First-principles data

Task: estimate the PBEsol result for Cd_{Au} in hexagonal Ta4AuSiC2 (P-6m2) (1/4 substitution).
Answer: electronic DOS in a window of about ±0.4 eV centered on the Fermi energy 0.441 states/eV per atom

Task: estimate the r²SCAN+rVV10 result for N_{C} (next to 3 Si and 1 Ti) in trigonal NbTi2Si2C5 (P3m1) (1/15 substitution).
Answer: electronic DOS in a window of about ±0.4 eV centered on the Fermi energy 0.332 states/eV per atom

Task: estimate the r²SCAN+SOC result for B2 PdCu (Pm-3m).
Answer: electronic DOS in a window of about ±0.4 eV centered on the Fermi energy 0.963 states/eV per atom

Task: estimate the LDA result for Va_{Co}⁰ (12-fold site) in hexagonal Co7P4 (P-6m2) (33-atom host supercell).
Answer: electronic DOS in a window of about ±0.4 eV centered on the Fermi energy 0.817 states/eV per atom, M_tot per cell 0.011 μB and largest local magnetic moment (spin contribution) 0.004 μB